Calculated properties

At the DFT-r2SCAN level, orthorhombic TlInCuCl2Br2 [Cmmm, orthorhombic] (remark: doubtful: it includes the strain energy of another functional's geometry) shows an energy difference ΔE with respect to the Cmcm ordered configuration of 0.413 meV atom⁻¹.

According to DFT-HSE06, triclinic BaCaZnSe3 [P1, triclinic] (P1 order with 61% unlike pairs) (remark: doubtful: it includes the strain energy of another functional's geometry) has an energy difference ΔE with respect to the Cmcm ordered configuration of 39.37 meV atom⁻¹.